DFT results

Compound & Symmetry & Functional & V/N [Å3/atom] \\
\hline
CuAu$_5$Sn$_4$ & I4 & PET-MAD-S 1.6 (machine-learned potential) & 21 \\